underdense amorphous InGaZnO$_{4}$ of density 4.75 g/cm³, H atom (of a hydroxyl; nearest O at 0.996 and 1.74 Å; its O has Zn at 2.12 Å (which has 4 O), Zn at 2.13 Å (4 O), In at 2.21 Å (6 O)) at interstitial H (charge +1; as a hydroxyl; nearest metals Zn at 2.5 Å, In at 2.6 Å, Zn at 2.6 Å, In at 2.8 Å and In at 3.0 Å); HSE06 on r2SCAN geometries (remark: such values missed their lab check, which had only other elements; a learned potential made the glass); ²H quadrupole coupling constant C_Q 0.204 MHz; quadrupolar asymmetry parameter η$_{Q}$ 0.06
the reaction CH3CHNCH3* → CH3CNCH3* + H* on Cu(111); harmonic transition-state theory on RPBE//rev-vdW-DF2 (remark: the reactant is unbound in this method, so this means little); log10(k$_{f}$/s⁻¹) at 200 °C 2.1; log10(k$_{f}$/s⁻¹) at 300 °C 4.0; log10(k$_{f}$/s⁻¹) at 400 °C 5.3
monoclinic HfO2 (space group P21/c), interstitial Au, charge +2, spin 1/2, about Ci symmetry, nucleus: O with 3 Hf at 2.02 to 2.12 Å, 4.69 Å from the atom with the most spin, mean of 2 alike; r2SCAN on HSE06 geometries (remark: this charge is never the stable one; in a test radical the isotropic part was over 25% off the all-electron value); isotropic hyperfine parameter a for ¹⁷O -2.17 MHz; electron–nuclear dipolar coupling constant T for ¹⁷O (A∥ = A$_{iso}$ + 2T) -1.05 MHz
the reaction Mo(C2H4)Cl4* → MoCl4* + C2H4* on Mo(110); RPBE//rev-vdW-DF2 (remark: no saddle was found on the path); activation energy along the proposed path, from the adsorbed reactant 0.04 eV
amorphous Al2O3 with 7.2 OH per nm², reaction C2F3O2* + H2 → CF3COOH + H* at a full inhibitor layer of CF3COOH (bound by CF3COOH + OH* → C2O2F3* + H2O; 3.6 per nm²), 1.11 nm² cell, gas at 10 Pa; transition-state theory on rev-vdW-DF2//r2SCAN+rVV10 (remark: r2SCAN+rVV10 missed its lab check on layers' densities and losses; one patch of a glass that a learned potential made; the slab has a lower form); Arrhenius E$_{a}$ of the reaction from the adsorbed state at 250 °C 1.95 eV; decadic logarithm of the rate coefficient in s⁻¹ for reaction out of the adsorbed state at 250 °C -7.5; log10 k$_{r}$ (reverse reaction, k$_{r}$ in s⁻¹) at 250 °C 6.6; Arrhenius activation energy for desorption of the gaseous product at 250 °C 0.71 eV; 250 °C desorption rate constant of the gaseous product, as log10(k/s⁻¹) 10.3; log10 of the reaction probability per surface collision at 250 °C -20.9
Er-doped wurtzite GaN with Er on 50% of cation sites, zero stress, single Ga$_{24}$Er$_{24}$N$_{48}$ SQS, homogeneous polarization switching via the nonpolar h-BN-like phase; DFT (LDA) (remark: not checked against measurements); polarization switching barrier 126.5 meV per formula unit; relative energy of the reversed state (initial state = 0, dopants not redistributed) 5.0 meV per formula unit; P$_{sp}$ (half the switching charge along c) 91.0 μC cm⁻²
cubic aluminium arsenide, H interstitial defect complexed with O substituting for As, charge 0, Cs symmetry, local vibrational mode: the 2nd highest of 10 found about its light atoms, a bend or wag of H across its bonds to Al and Al; DFT-r2SCAN (remark: further local modes may be missing); Δω$_{harm}$ (H→D at the defect) -194.3 cm⁻¹; H/D wavenumber ratio in the harmonic approximation on deuteration of the defect 1.349; isotopic shift in harmonic frequency when the defect's ¹⁶O is replaced by ¹⁸O -2.0 cm⁻¹
amorphous SiO$_{2}$ structure of typical density obtained via bond-switching moves, one H2 molecule; r2SCAN+rVV10 (remark: the glass is a bond-switching model); insertion energy at the most favorable site (from the gas phase, negative when bound, median across 5 cells) -0.13 eV; median solution energy over 5 cells with zero-point correction (most favourable site in each, relative to the free gas, negative if bound) -0.07 eV
amorphous 1:4:1 indium-gallium-zinc oxide, O atom (of a hydroxyl; neighbours In at 2.16 Å (which has 6 O), In at 2.45 Å (6 O); H at 0.970 Å; 0.97 Å from the defect) at interstitial H (charge +1; as a hydroxyl; nearest metals In at 2.5 Å, In at 2.7 Å, Ga at 3.0 Å, In at 3.2 Å and In at 3.3 Å); LAK ΔSCF on r2SCAN geometries (remark: a learned potential made the glass; without the cell's charged background, about 0.2 eV higher per unit of positive charge); O 1s XPS binding energy shift vs. the mean over O atoms in the defect-free film 0.73 eV
CH$_{3}$ adsorbate on RuAl(100), Al-terminated; detailed balance with unit sticking on RPBE//rev-vdW-DF2 (remark: the same calculation in rev-vdW-DF2 missed its lab check on binding energies); base-10 logarithm of the desorption rate constant in s⁻¹ at 200 °C -5.0; base-10 logarithm of the desorption rate constant in s⁻¹ at 300 °C -1.5; base-10 logarithm of the desorption rate constant in s⁻¹ at 400 °C 1.0
porous low-k organosilicate glass (SiCOH) with two methyl groups per three Si atoms (simulated as Si$_{27}$C$_{18}$O$_{45}$H$_{54}$), one Kr atom, single-cell bottleneck, center-to-nearest-atom distance 2.56 Å in the pristine glass, closest approach 2.92 Å between Kr and H; r2SCAN+rVV10 (remark: the glass is a bond-switching model); jump length across the barrier 6.0 Å; Δr$_{max}$ of the glass atoms (initial to final state of the jump) 0.1 Å; E$_{m}$ of that single hop from its higher-energy site (coarser settings) 0.06 eV; E$_{m}$ of that single hop from its lower-energy site (coarser settings) 0.14 eV
heavily indium-doped SiGe (F-43m, 1.5×10²¹ dopant atoms/cm³ on 6.25% of the silicon sites), ordered alloy supercell, periodic charge-neutral doping, pristine r2SCAN lattice constants, SOC not included; TASK on r2SCAN geometries (remark: not checked against measurements; the mass is rough, as the band is strongly mixed); relative band velocity at E$_{F}$ (doped/undoped, with the dopant-array band-folding correction) 0.97